First-principles data

single gas-phase pair of neutral P and Xe atoms, state: lowest found, energy reference: free atoms by scalar-relativistic PBE0 (remark: not checked against measurements) → interaction energy (0.25 Å apart) 8492.1 eV, interaction energy (0.3 Å apart) 5668.0 eV, interaction energy (0.35 Å apart) 3873.6 eV, interaction energy (0.4 Å apart) 2718.1 eV, interaction energy (0.45 Å apart) 1975.3 eV, interaction energy (0.5 Å apart) 1481.7 eV
4-layer WS₂ with mixed 3R/2H stacking (AbA BcB CbC AcA), sites labeled bottom to top, uppercase for anions and lowercase for cations by LDA (remark: not checked against measurements) → mean electrostatic potential at layer 2's atoms minus layer 1's (from the bottom) -66.7 mV, mean electrostatic potential at layer 3's atoms minus layer 2's (from the bottom) 0.0 mV, mean electrostatic potential at layer 4's atoms minus layer 3's (from the bottom) 66.7 mV